## low-density non-crystalline InGaZnO4 (mass density 5.53 g/cm³), O atom (bonded to 3 In and 1 Ga; 2.68 Å from the defect) at an O vacancy (charge +2; the missing O was bonded to 2 In, 1 Ga and 1 Zn; nearest metals Ga at 2.2 Å, In at 2.3 Å, In at 2.6 Å, Zn at 3.7 Å and Zn at 3.7 Å)
HSE06 on r2SCAN geometries results
remark: such values missed their lab check; a learned potential made the glass; includes a lasting rearrangement of the glass
¹⁷O QCC (C_Q): -3.13 MHz